Calculated properties

crystal, system, method, remark, heat of reaction at 298 K (ΔH) [eV]
reaction Mo((CH3)3CN)2Cl2(g) + 3/5 N2O(g) → Mo(s) + 8/5 CH3C(CH3)NH(g) + 8/5 CH3CN(g) + 3/10 O2(g) + 2 HCl(g), -, ωB97M(2) with measured sublimation enthalpies, the same calculation in ωB97M-V missed its lab check, 2.78
reaction Ru(EtCp)2(g) + CH3OH(g) → Ru(s) + 2 EtCpH(g) + HCHO(g), EtCpH: 1-ethylcyclopentadiene, CCSD(T) with measured sublimation enthalpies, -, 1.57